DFT results

According to DFT (r2SCAN), ordered Hf0.5Zr0.5Pt8 (C2/m) has a density of states N(E) averaged over approximately EF ± 0.4 eV of 0.812 states/eV per atom and an energy of mixing ΔE_mix (reference states: HfPt8 and ZrPt8, both in space group I4/mmm) of 0.106 meV per atom.

According to MACE-MPA-0+D3(BJ) (machine-learned potential), a (001)-oriented surface of TiLiSi2O6 clinopyroxene (C2/c) (7.4 Å thick layer) has a surface energy γ of 1.66 J/m².

According to DFT-PBEsol, Cu2MnMgS4 (I-42m) has a ΔEf of -0.62 eV per atom.

According to DD-r2SCANH, Be2RbF5 (C2) has a calculated width of the largest electronic gap close to EF of 13.77 eV and a calculated gap between the highest occupied and lowest unoccupied levels of 13.77 eV.

At the DFT (r2SCAN) level, a (11-20)-oriented surface of RbCsO (R3m) (4.1 Å thick layer) shows an electron affinity (EA) of 0.92 eV.

At the DFT-PBEsol level, a Br substitutional (Br_Se) in Se (Pm-3m) (1 of 32 replaced) shows a density of states N(E) averaged over approximately EF ± 0.4 eV of 0.514 states/eV per atom.

According to BEEF-vdW, neutral interstitial O (O_i) in WMn3O6 (R-3) (40-atom supercell, referenced to the pure elements) (remark: not the ground state; doubtful: it includes the strain energy of another functional's geometry) has a ΔEf of -0.89 eV.

According to hybrid DFT (HSE06), a neutral P-on-As antisite (site 1 of 2) in In8PAs6Sb (Fmm2) (32-atom cell, from the pure elements) (remark: doubtful: it includes the strain energy of another functional's geometry) has a ΔEf of 0.11 eV.